Simulation summary

r²SCAN molecular dynamics predicts that the recoil ejection of InF from the surface of reconstructed amorphous InGaZnO4 with OH, then OH replaced by F at 3.4 per nm² (kick along the outward normal to the group InF as a whole, which has 4 In-O and 1 In-F bonds to the surface and whose In lies 1.99 Å below the highest atom, 1.16 nm² cell at 0 K) (remark: not checked against measurements; may be off, as the trajectory didn't conserve energy well; a learned potential made the glass) has an outward kinetic energy left to the InF2(OH) once it has escaped (estimated after a recoil of 8.959 eV) of 0.09 eV.